Simulation summary

Task: estimate the hybrid DFT (HSE06) result for NaLiMn2Cl6 (R3).
Answer: net magnetic moment μ 1.0 μB/atom